Simulation summary

Task: estimate the optB88-vdW result for triclinic C$_4$H$_6$Cl$_{10}$Ge$_4$ (P-1).
Answer: calculated E$_{gap}$ 3.95 eV

Task: estimate the N12 result for ZnInGaO4 (Imma) (remark: doubtful: it includes the strain energy of another functional's geometry).
Answer: formation energy from the elements -1.66 eV per atom